We ran ωB97X-D3(BJ) on gaseous MnO(OH)⁺ (quartet, cation of: hydroxooxomanganese) and found that its shortest Mn–O bond length (central atom to ligand) is 1.620 angstrom, its longest Mn–O distance from the central atom to a ligand is 1.691 angstrom and its O–Mn–O angle is 119 degrees.
We ran ωB97X-D3(BJ) on gaseous MnO(OH)2⁺ (triplet, cation of: dihydroxooxomanganese) (remark: a ground state's spin is unsure) and found that its shortest Mn–O bond length (central atom to ligand) is 1.514 angstrom, its longest Mn–O distance from the central atom to a ligand is 1.680 angstrom, its minimum bond angle θ(O–Mn–O) is 113 degrees and its maximum O-Mn-O angle is 122 degrees.